formula, space group, theory, B0 [GPa]
Cd4Te2SeS, "I-42m, No. 121", r2SCAN, 47
C6H8N10, "P21/c, No. 14", r2SCAN+D4, 18
Ni2Mn, "I41/amd, No. 141", r2SCAN, 174
Nb2YO5N, "P1, No. 1", r2SCAN, 153
tetragonal dichromium boride, -, r2SCAN, 314
HgLiPS4, "I-4, No. 82", r2SCAN, 29
Mn2Ge, "P63/mmc, No. 194", r2SCAN, 87
SnMg2GeN4, "Pc, No. 7", r2SCAN, 146
FeP4O11 (iron(II) ultraphosphate), "P-1, No. 2", r2SCAN+U, 31
half-Heusler RuNbSb, -, r2SCAN, 182
Th3CaN4, "Pm-3m, No. 221", r2SCAN+rVV10, 174
VB2F8, "C2/m, No. 12", r2SCAN+U+rVV10, 22